DFT results

- PtAg4 (R-3m): TM density of states within about 0.4 eV of the Fermi energy 0.334 states/eV per atom
- WTaTi (P3m1): r2SCAN+rVV10 density of states within about 0.4 eV of the Fermi energy 1.052 states/eV per atom